Compound  Symmetry  Case  Method  Remark  Electron affinity [eV]
BaBi2O6  Fddd  (010) face, 8.1 Å slab  optPBE-vdW  -  5.18
BaEr2NiO5  Immm  (100) face, 3.7 Å slab  HSE06  doubtful: this k-mesh is coarse for a metal  1.52
Li4SrBi2  R-3m  (11-20) face, 7.2 Å slab  r²SCAN  -  3.32
SnWMoS6  Cm  sheet, number of layers: 2  rev-vdW-DF2  -  5.05
Zn2Ge3O8  -  (100) film, thickness ≈ 10 Å, indices referred to the ordered cell, Mg substituted for the outermost Zn  GGA-PBEsol  -  2.63
YAsS  Pnma  (010) face, 7.5 Å slab  HISS  -  4.20
LiSnAs  R-3m  (10-11) face, 3.6 Å slab  GAM  -  3.45
LiAgSO4  I-4  (100) surface, 7.6 Å film  r²SCAN  -  3.52
Ca2BiF  P21/c  (001) face, 10.3 Å slab  r²SCAN+SOC  -  2.29
Sn2Te5  C2/m  (010) face, 6.4 Å slab  HSE06  -  4.37
Pb2Cd2SnSe5  R-3m  (11-20) face, 4.2 Å slab  r²SCAN  -  3.39
SnI2O6F2  -  substitutional phosphorus impurity at the oxygen site (PO) (site 1 of 3) in a sheet, site fraction 1/18  r²SCAN  doubtful  4.75